Calculated properties

r2SCAN predicts that SrCaPdAu (Amm2) (remark: metallic, and in good metals electrons carry most of the heat) has a bulk over shear modulus of 2.21, a longitudinal sound speed of 3.36 km/s, a transverse sound speed of 1.79 km/s, a mean sound speed of 2.00 km/s, a Debye temperature of 200 K and a minimum lattice thermal conductivity of 0.44 W/(m K).
r2SCAN gives GdCd$_{3}$ (P6$_{3}$/mmc) a permittivity at 633 nm (ε1) of -5.3 and a permittivity at 633 nm (ε2) of 15.